Computed values

[SevenNet-l3i5 (machine-learned potential)] double perovskite NaLa2RuO6, Rh(Ru) defect, 1 of 4 replaced (remark: not the ground state): ΔE_sub = 1.29 eV
[HSE06 hybrid DFT] hexagonal Mn3Ga, W(Ga) defect, 1 of 6 replaced (remark: not the ground state; doubtful: it includes the strain energy of another functional's geometry): ΔE_sub = 1.39 eV
[PET-OMAD-S (machine-learned potential)] Sc4PtCu2Ga (space group R-3m), Y(Sc) defect (14-fold site), 1 of 16 replaced: ΔE_sub = 0.23 eV
[WC] LaCrP2O8 (space group P-3), Ge(P) defect, 1 of 6 replaced (remark: doubtful: it includes the strain energy of another functional's geometry): ΔE_sub = 3.85 eV
[HSE06 hybrid DFT] C15 LaRh2, Au(Rh) defect, 1 of 16 replaced: ΔE_sub = 0.18 eV
[DFT (PBEsol)] K2SrZn2S4 (space group C2/m), Se(S) defect (3-fold site), 1 of 24 replaced: ΔE_sub = 0.20 eV
[DFT (PBEsol)] HfPt4S2Se8, Sb(Se) defect (site 6 of 8) in a sheet, 1 of 16 replaced (remark: doubtful: the cells may differ in a second way, such as a distortion that only some of them made, so their differences needn't come from the stated change): ΔE_sub = 0.49 eV
[PET-OMat-S (machine-learned potential)] Cu3VSe2Te2 (space group Cmm2), P(Te) defect, 1 of 8 replaced: ΔE_sub = 0.50 eV
[SevenNet-0 (machine-learned potential)] FeIr3 (space group P4/mmm), W(Fe) defect, 1 of 8 replaced: ΔE_sub = -0.81 eV
[rev-vdW-DF2] CaMgPd2Si2 (space group P-3m1), Au(Pd) defect, 1 of 18 replaced (remark: doubtful: it includes the strain energy of another functional's geometry): ΔE_sub = 0.28 eV
[r2SCAN meta-GGA] BaMgBiF (space group P4/nmm), Cl(F) defect, 1 of 8 replaced: ΔE_sub = 2.48 eV
[SevenNet-0 (machine-learned potential)] Nb2Cr3Co (space group R-3m), Cu(Co) defect, 1 of 4 replaced: ΔE_sub = 1.00 eV
[DFT-LDA] MgAl2Se4, In(Al) defect in a sheet, 1 of 8 replaced (remark: doubtful: it includes the strain energy of another functional's geometry): ΔE_sub = 0.88 eV
[DFT (PBEsol)] bct indium metal, Ga(In) defect, 1 of 32 replaced: ΔE_sub = 0.14 eV
[r2SCAN meta-GGA] MgCdZnSe3 (space group Imm2), Ga(Zn) defect, 1 of 5 replaced: ΔE_sub = 1.43 eV
[DFT-LDA] ordered Sn0.5Ge2.5C (space group Cm), P(C) defect (next to 4 Ge), 1 of 8 replaced (remark: doubtful: it includes the strain energy of another functional's geometry): ΔE_sub = -1.62 eV
[r2SCAN+rVV10] Cu2AlTeSe2 (space group Cm), Cl(Te) defect, 1 of 6 replaced (remark: doubtful: it includes the strain energy of another functional's geometry): ΔE_sub = -1.17 eV
[MACE-MPA-0 (machine-learned potential)] tetragonal dimagnesium titanate, Au(Mg) defect (4-fold site), 1 of 8 replaced: ΔE_sub = 6.77 eV
[r2SCAN meta-GGA] KBrF6 (potassium hexafluorobromate(V)) (space group R-3m), Na(K) defect, 1 of 8 replaced: ΔE_sub = 0.85 eV
[SCAN+rVV10] Sr2ZnTe2F2 (space group P-4m2), Cl(F) defect (site 2 of 2), 1 of 8 replaced (remark: doubtful: it includes the strain energy of another functional's geometry): ΔE_sub = 2.95 eV
[HSE06 hybrid DFT] Sc4Ru7Ge6 (space group Im-3m), Mn(Ru) defect (6-fold site), 1 of 14 replaced: ΔE_sub = 0.91 eV
[optPBE-vdW] Y2RhNi3Ga4 (space group C222), Hg(Ga) defect (site 1 of 3), 1 of 12 replaced (remark: doubtful: it includes the strain energy of another functional's geometry): ΔE_sub = 1.29 eV
[PET-OMAD-S (machine-learned potential)] Ba5La3S8 (space group R-3m), Cs(Ba) defect (site 2 of 3), 1 of 10 replaced: ΔE_sub = 1.71 eV
[r2SCAN+rVV10] wurtzite ZnTe (space group P63mc), Ge substituting for Zn, 1 in 18: ΔE_sub = 2.02 eV
[DFT (PBEsol)] CaTi2O4 (space group Cmcm), Mg(Ti) defect, 1 of 12 replaced: ΔE_sub = -0.01 eV
[BEEF-vdW] La8PtAs3Te4 (space group R-3m), Br(Te) defect (site 1 of 2), 1 of 8 replaced (remark: doubtful: it includes the strain energy of another functional's geometry): ΔE_sub = 0.09 eV
[HSE06 hybrid DFT] PdIn (space group Pm-3m), V substituting for In, 1 in 16 (remark: doubtful: the run may have ended in a false, metastable or unconverged electronic or spin state): ΔE_sub = 0.61 eV
[DFT (PBEsol)] BiRhF6 (space group R-3), Co substituting for Rh, 1 in 4: ΔE_sub = -0.86 eV
[HSE06 hybrid DFT] Cd3ZnS3Te (space group P1), In substituting for Cd (site 2 of 6), 1 in 12: ΔE_sub = 1.27 eV
[HSE06 hybrid DFT] RhSn2 (space group I4/mcm), As substituting for Sn, 1 in 16 (remark: doubtful: it includes the strain energy of another functional's geometry): ΔE_sub = 0.55 eV
[vdW-DF] WP2 (space group C2/m), Bi substituting for P (6-fold site), 1 in 24 (remark: doubtful: it includes the strain energy of another functional's geometry): ΔE_sub = 3.28 eV
[r2SCAN+SOC] Cd2Zn2SeTe3 (space group C2), Sb(Te) defect (site 1 of 2), 1 of 12 replaced (remark: doubtful: it includes the strain energy of another functional's geometry): ΔE_sub = 1.68 eV